According to PBE+D4, the (001) surface plane of stishovite (silica) (5.4 Å thick film) has a surface energy of 1.45 J/m². Experiment gives SiO2 (phase not stated) a mean surface energy of 0.287 J/m² (surface free energy in vacuo). According to DFT-PBE, the (0001) surface plane of trigonal Ni2In3 (P-3m1, No. 164) (21.5 Å thick film) has a work function of 4.15 eV.